DFT results

Task: estimate the MS0 result for a (0001)-oriented Au3Ag surface [No. 194] (t_film = 7.2 Å).
Answer: surface energy 0.81 J/m²

Q: What does hybrid DFT (HSE06) give for a (010)-oriented Pb5CdS6 surface [No. 12] (t_film = 12.3 Å)?
A: The ionization potential (IP) is 4.97 eV.

Task: estimate the DFT (r2SCAN) result for a neutral Rh vacancy defect in RhPdNi2Ge2 [No. 99] (supercell size: 24 atoms).
Answer: mean radial displacement of the defect's first coordination shell (positive outward) -0.007 Å and largest host-atom relaxation distance 0.037 Å

Q: What does EAM (force field) give for Mo6CuPt [No. 200]?
A: The Voigt–Reuss–Hill shear modulus is 100.0 GPa, the E_VRH is 261.4 GPa, the maximum phonon frequency at Γ (simulation cell) is 345.6 cm^-1, the energy of mixing ΔE_mix (reference states: Mo3Pt and Mo3Cu, both in space group Pm-3n) is -3.652 meV/atom, the Poisson's ratio from the Hill-averaged bulk and shear moduli is 0.306 and the longitudinal wave speed cL in a polycrystal is 5.706 km/s.

Task: estimate the HSE06+D3(BJ) result for a freestanding sheet of Te2Se [No. 186] (1 ML).
Answer: calculated electronic band gap 1.15 eV

Q: What does r2SCAN+rVV10 give for P substituting for Cu in delafossite LaCuO2 [R-3m] (1 in 8)?
A: The calculated largest energy gap near the Fermi level is 1.461 eV and the calculated electronic gap between occupied and empty levels is 1.461 eV.

Q: What does DFT-PBEsol give for Sc2InSe [P63/mmc]?
A: The formation energy is -1.05 eV/atom.

Task: estimate the PET-OMAD-S (machine-learned potential) result for NaSr4B3N6 [Im-3m].
Answer: formation energy -1.14 eV/atom

Task: estimate the DFT-PBEsol result for a (100)-oriented Na4OI2 surface [No. 139] (t_film = 4.6 Å).
Answer: ionization potential (IP) 4.42 eV

Q: What does DFT-PBEsol give for neutral Pd on the Fe site in Fe2RhPd [No. 123] (supercell size: 32 atoms)?
A: The DOS within ~0.4 eV of EF is 0.891 states/eV per atom, the spin polarisation near the Fermi level is 1.10 %, the total magnetization of the cell is 2.874 Bohr magnetons and the maximum local spin moment is 2.944 Bohr magnetons.

Task: estimate the MACE-MPA-0 (machine-learned potential) result for Sr2Pd5AuGa2 [P4mm].
Answer: bulk elastic modulus 76 GPa

Q: What does vdW-DF2 give for substitutional Sb on the Cr site in Nb6MoCr [No. 139] (site fraction 1/4)?
A: The DOS within ~0.4 eV of EF is 1.062 states/eV per atom.

Task: estimate the DFT-PBEsol result for Zn7S3Te3Se [No. 8].
Answer: effective mass of electrons 0.11 m0

Q: What does PBEsol+SOC give for substitutional Gd on the Mo site in MgMoN2 [No. 194] (site fraction 1/8) (remark: doubtful)?
A: The total magnetization of the cell is 7.085 Bohr magnetons, the maximum local spin moment is 6.665 Bohr magnetons and the magnitude of the largest atomic orbital magnetic moment is 0.007 Bohr magnetons.

Q: What does DFT-PBEsol give for ordered Mg0.5Hg0.5S [No. 26]?
A: The average volume per atom is 23.9 A^3/atom.

Task: estimate the hybrid DFT (HSE06) result for Pt substituting for Al (6-fold site) in delta-Al3Ni2 [P-3m1] (1 in 18) (remark: doubtful: it includes the strain energy of another functional's geometry).
Answer: substitution energy 1.43 eV

Q: What does hybrid DFT (HSE06) give for substitutional Pu on the U site in K2UO4 [No. 139] (site fraction 1/5) (remark: doubtful)?
A: The calculated largest energy gap near the Fermi level is 2.851 eV.

Q: What does hybrid DFT (HSE06) give for a neutral Fe vacancy defect in MgLa2FeO6 [No. 148] (supercell size: 40 atoms)?
A: The DOS within ~0.4 eV of EF is 0.102 states/eV per atom, the spin polarisation near the Fermi level is -91.63 %, the total magnetization of the cell is 10 Bohr magnetons and the maximum local spin moment is 2.771 Bohr magnetons.

Task: estimate the vdW-DF2 result for SnMoPtSe6 [No. 8] (remark: doubtful: it includes the strain energy of another functional's geometry).
Answer: formation energy -0.15 eV/atom

Task: estimate the hybrid DFT (HSE06) result for a (10-10)-oriented ordered Sn0.5Ge0.5 surface [No. 194] (H-terminated 11.2 Å slab).
Answer: ionization potential (IP) 4.69 eV

Q: What does DFT (r2SCAN) give for a (100)-oriented BaGa4 surface [No. 139] (t_film = 9.1 Å)?
A: The calculated electronic band gap is 0.00 eV.

Task: estimate the HSE03 result for CaAl2Te4 [P4/nbm].
Answer: effective mass of electrons 0.25 m0

Q: What does SevenNet-l3i5 (machine-learned potential) give for a (100)-oriented RuFeSi surface [No. 63] (t_film = 5.7 Å)?
A: The surface energy is 2.14 J/m².

Task: estimate the hybrid DFT (HSE06) result for LaPt2B [No. 153].
Answer: DOS within ~0.4 eV of EF 0.228 states/eV per atom